compound, case, method, remark, result
"hydroxylated monoclinic ZrO2(-111), with 4.5 bridging OH per nm², carrying the product of O-H* + Ru(EtCp)2 → O-Ru(EtCp)* + EtCpH", "reaction Ru(EtCp)* + H2 → RuH* + EtCpH, supercell area 1.33 nm², p_gas = 10 Pa", transition-state theory on rev-vdW-DF2//r2SCAN+rVV10, not checked against measurements; a lower path may exist; the precursor's own reaction is doubtful, "Arrhenius E_a of the reaction from the adsorbed state at 250 °C 1.21 eV; base-10 logarithm of the unimolecular rate constant from the adsorbed state in s⁻¹ at 250 °C 1.3; log10 k_r (reverse reaction, k_r in s⁻¹) at 250 °C 2.0; log10(forward TOF / s⁻¹) at 250 °C, without the back reaction -8.5"
MoSe2/WSe2/MoSe2 trilayer with AbA BcB CaC stacking (bottom to top), "stacking listed bottom to top, anions in uppercase, layers strained to a common in-plane lattice constant", HSE06-D3(BJ) on r2SCAN+rVV10 geometries, not checked against measurements, electrostatic potential of the top vacuum region relative to the bottom one -91.4 mV; OOP 2D polarization (positive when pointing up) -0.809 pC/m
pristine MgO(100) after adsorption of 5.7 HBr/nm², A = 1.41 nm² per surface cell, r2SCAN+rVV10, "a rebuilt layer, which a real surface needn't reach; from a provisional projection", "mean ICOHP per H–O bond, added H with 1 O neighbours -9.06 eV; average H–O ICOBI of added H atoms coordinated to 1 O 0.71"
H2O2 on clean Co(0001), "molecular adsorption, coverage 1.19 nm⁻²", RPBE, "the same calculation in r2SCAN+rVV10 missed its lab check; at best metastable, as a reacted form is lower in r2SCAN+rVV10", adsorption energy E_ads (negative = exothermic) -0.10 eV